crystal  symmetry  functional  remark  result
H8 K6 Mg1  Fm-3m, no. 225  r²SCAN  -  E_form -0.28 eV/atom
(01-11) Ca1 Ga1 Ge1 H1 surface  P3m1, no. 156  r²SCAN  may be polar  surface formation energy 0.98 J/m2
MgMn2SnO6  R3  PBEsol+DMFT at 600 K, paramagnetic  -  largest DMFT instantaneous on-site magnetic moment (z component) 4.80 Bohr magnetons; largest screened local moment along one axis from paramagnetic DMFT 4.78 Bohr magnetons
Ca1 Cu3 O12 Ti4  Im-3, no. 204  r²SCAN  -  net spin moment 0.00 μ_B/atom